Calculated properties

Compound  System  Functional  Remark  ¹¹⁵In quadrupolar coupling constant C_Q [MHz]
amorphous InGaZnO4 (cooled at 3 K/ps)  In atom (bonded to 5 O and 1 H; to 6 O without the defect; 1.93 Å from the defect) at an O vacancy holding one H (charge -1; as H on metal; the missing O was bonded to 2 In, 1 Ga and 1 Zn; nearest metals Zn at 1.7 Å, Ga at 1.7 Å, In at 2.0 Å, In at 2.3 Å and Zn at 3.2 Å)  LAK on r²SCAN geometries  such values missed their lab check, which had only other elements; a learned potential made the glass; it may ionize in a larger cell; metals trap two of the electrons, and in HSE06 such forms are almost never as stable as charge +1  188